DFT results

- Ca$_2$ThTe$_3$S in Amm2: hybrid DFT (HSE06) (remark: doubtful: it includes the strain energy of another functional's geometry) energy of mixing from Ca2ThTe4 and Ca2ThS4 in the Cmmm structure 4.639 meV/atom